Simulation summary

a-GaZnO (Ga:Zn = 1:1), Ga atom (bonded to 4 O; 2.97 Å from the defect) at an O vacancy (charge 0; the missing O was bonded to 1 Ga and 3 Zn; nearest metals Zn at 1.6 Å, Ga at 1.6 Å, Zn at 1.8 Å, Ga at 3.0 Å and Zn at 3.0 Å) | r2SCAN meta-GGA (remark: such values missed their lab check; a learned potential made the glass) | ⁷¹Ga QCC (C_Q): 20.4 MHz | η<sub>Q</sub>: 0.29
beta-Ga<sub>2</sub>O<sub>3</sub> (010) (clean surface), C atom (bonded to 3 H and N; one of 2 alike) of intact adsorbed SiMe3(NMe2), adsorbed at an areal density of 0.73/nm² | r2SCAN ΔSCF on r2SCAN+rVV10 geometries (remark: its lab check passed, but had no case like this; the surface is metastable, as it has a lower form) | C 1s core-level binding energy (CLBE, from the surface's pre-adsorption vacuum level, aligned to one measured peak): 291.61 eV
rhombohedral LaAlO3 in R-3c, Si on Al's site next to a vacancy of O, in its lowest form at each charge | HSE06 hybrid DFT (remark: rough, as the host's stress is far from linear; not checked against measurements) | lowest diagonal component of the elastic dipole tensor in its principal axes, for charge state +1 and a Fermi level at the valence band edge (positive if it swells the crystal): -9.0 eV | median eigenvalue of P<sub>ij</sub> for q = +1 and E<sub>F</sub> = E<sub>v</sub> (positive = lattice expansion): -4.9 eV | elastic dipole tensor, max. principal value (q = +1, E<sub>F</sub> at VBM, > 0 for expansion): -4.6 eV
TiSi2 in Fddd, P migration by the interstitial mechanism, at rest P takes a site of Si and pushes that atom out, with a the shortest axis and c the longest, in the fastest direction, along [100], under 1 bar each of PH3 and H2, as if the solution stayed dilute and no compound formed | r2SCAN+rVV10 + harmonic transition-state theory on rescaled r2SCAN geometries and vibrations (remark: not checked against measurements; the lowest interstitial has a host atom off its site, which may take a high barrier to reach; in the undisturbed crystal it would dissolve less, bind to vacancies more strongly and perhaps move faster; one saddle of the network is mostly a move of host atoms, with an assumed prefactor; an unconverged hop may be higher) | log₁₀ of the permeability Φ (atoms m⁻¹ s⁻¹) at 100 °C: -7.8
HfZrO<sub>4</sub> in Pc, defect pair of W incorporated on the Hf sublattice and Mg incorporated on the Hf sublattice (W<sub>Hf</sub>–Mg<sub>Hf</sub>), polar orthorhombic phase, Hf and Zr in alternate (001) planes, charge -1, spin 1/2, about C1 symmetry, nucleus: W with 7 O at 1.92 to 2.27 Å, part of the defect and with the most spin | PBEsol on HSE06 geometries (remark: transition-metal guests' couplings missed their lab check; the orbital term is left out, and may be large; the isotropic part lacks core polarization) | ¹⁸³W anisotropic HFCC (A∥ − A<sub>iso</sub>)/2: -33.7 MHz
CH<sub>3</sub> loss from Si(CH<sub>3</sub>)(OC(CH<sub>3</sub>)(CHC(CH<sub>3</sub>)(O)))* on Pt(111) to give SiOC(CH<sub>3</sub>)(CHC(CH<sub>3</sub>)(O))* and CH<sub>3</sub>* | r2SCAN+rVV10//rev-vdW-DF2 (remark: the same calculation in rev-vdW-DF2 missed its lab check; the barrier may be too low, as DFT didn't follow the whole path) | transition-state energy relative to the adsorbed reactant: 1.26 eV
the product complex of the gas-phase ligand exchange V(N(CH3)2)4 + SiH2Cl2 → V(N(CH3)2)3Cl + SiH2ClN(CH3)2, doublet | ωB97X-D3(BJ) | V–N separation for the bond that undergoes scission in the reaction: 4.19 angstrom | Mayer bond order of the reaction's scissile V–N bond: 0.00 | Si–Cl separation for the bond that undergoes scission in the reaction: 4.13 angstrom | Mayer bond order of the reaction's scissile Si–Cl bond: 0.00 | V-Cl bond distance (bond that forms during the reaction): 2.23 angstrom | Mayer bond order (MBO) of the V–Cl bond created during the reaction: 0.94
cubic GaAs, defect pair of Se incorporated on the As sublattice and N incorporated on the As sublattice (Se<sub>As</sub>–N<sub>As</sub>), charge +1, atom: Ga with 1 N at 2.03 Å, 2 As at 2.48 Å and 1 Se at 2.65 Å, 2.0 Å from the defect | r2SCAN ΔSCF (remark: such values missed their lab check, which had only other elements; one k-point can split like atoms by about 0.3 eV) | Ga 2p core-level shift relative to the perfect crystal: 0.85 eV | initial-state Ga 2p binding-energy shift with respect to the pristine crystal: 0.69 eV | final-state contribution to the Ga 2p core-level shift relative to the perfect crystal: 0.16 eV
clean Au(111), ordered monolayer of the carboxylic acid C12H22O2 (R-COOH → RCOO* + ½ H2, R = undec-10-enyl), 4.58 molecules/nm², 1 per cell | optB88-vdW on rev-vdW-DF2 geometries (remark: not checked against measurements; noisy by about 0.05 eV; without the herringbone reconstruction) | work function of the unfunctionalized surface: 5.46 eV
HfF4(100), reaction Hf* + 4 F* + 3 Hdmae(g) → Hf vacancy + HfF(dmae)3(g) + 3 HF(g) (dmae = 2-dimethylaminoethoxide) at a top Hf atom (originally bonded to 6 F), 1.52 nm² cell | rev-vdW-DF2//r2SCAN+rVV10 (remark: r2SCAN+rVV10 missed its lab check on which materials etch) | ΔE<sub>rxn</sub> per atom removed (overall reaction): 2.77 eV
interstitial oxygen at the asymmetric Σ27 grain boundary (1 -4 1)/(-11 -4 5) in body-centred cubic tungsten (35.4° misorientation), site ranked 80 of 88 by stability with a machine-learned interatomic potential (1 = most stable), 0.78 solute atoms/nm² | PBEsol + Landauer transport (remark: the same calculation in r2SCAN missed its lab check on pure metals' clean boundaries; it moved off that site as it relaxed) | RA_doped − RA_clean: 0.185 fΩ m² | area-specific resistance: 1.55 fΩ m² | average reflection probability R for electrons incident from the (1 -4 1) grain: 59.7 % | average reflection probability R for electrons incident from the (-11 -4 5) grain: 58.9 % | ballistic Landauer conductance per unit area: 0.3824 ×10¹⁵ S/m²
amorphous In-Ga-Zn-O (In:Ga:Zn = 3:1:1), O atom (bonded to 4 In; 3.88 Å from the defect) at interstitial H (charge -1; as a hydroxyl; nearest metals Zn at 2.3 Å, In at 2.4 Å, In at 2.5 Å, In at 3.0 Å and In at 3.2 Å) | HSE06 on r2SCAN geometries (remark: such values missed their lab check; a learned potential made the glass; it may ionize in a larger cell; metals trap two of the electrons, and in HSE06 such forms are almost never as stable as charge +1) | ¹⁷O quadrupole coupling constant (C_Q): -2.72 MHz
Ir(CH<sub>2</sub>CH)/Ir(100) adsorption system | r2SCAN+rVV10//rev-vdW-DF2 (remark: the same calculation in rev-vdW-DF2 missed its lab check) | E<sub>form</sub> (ref. Ir(s), CH<sub>4</sub>(g), H<sub>2</sub>(g)): 2.04 eV
clean Rh(111), band of the Rh-C stretch of CH3 bonded to Al and Rh (one mode per cell) at the reacting site before the step Cl* + AlMe2* → AlMe2Cl (earlier: AlMe2Cl monomer dissociates at its bond to Cl), cell covering 1.0 square nanometres | rev-vdW-DF2 | average interatomic distance in the bonds that stretch: 2.154 angstrom
3C-SiC (F-43m) with Zn on 3.12% of the C sites (1.5×10²¹ cm⁻³), periodic array of neutral dopants, at the undoped r2SCAN lattice, no spin-orbit coupling | TASK on r2SCAN geometries (remark: not checked against measurements) | shift of the conduction band minimum on doping, referenced to the host atomic cores: 0.091 eV | remaining spectral weight at the bottom of the conduction band: 95 % | zinc character of the conduction band edge: 3.7 % | spin splitting at the bottom of the conduction band (E<sub>minority</sub> − E<sub>majority</sub>): 0.048 eV
amorphous In-Ga-Zn-O (In:Ga:Zn = 4:2:3), In atom (neighbours O at 2.03, 2.13, 2.15, 2.20 and 2.21 Å; nearest metal Ga at 2.96 Å; 4.95 Å from the defect) at an O vacancy holding one H (charge 0; as H on metal; the missing O was bonded to 1 In, 1 Ga and 1 Zn; nearest metals Ga at 2.1 Å, Zn at 2.2 Å, In at 2.5 Å, Zn at 3.0 Å and Zn at 3.5 Å) | HSE06 on r2SCAN geometries (remark: a learned potential made the glass; it may ionize in a larger cell; this form is never the stable one in HSE06) | s contribution to the local spin moment in the PAW sphere: 0.007 electrons | p component of the local spin magnetization in the PAW sphere: 0.006 electrons | n<sub>d</sub>↑ − n<sub>d</sub>↓ in the atom's PAW sphere: 0.004 electrons